First-principles data

HfNb<sub>2</sub>Mo (space group P4/mmm), +1.5% shear strain between [001] and [100] / r2SCAN / wavenumber of the lowest-lying optical phonon at the Brillouin zone centre (negative if imaginary): 102.2 cm-1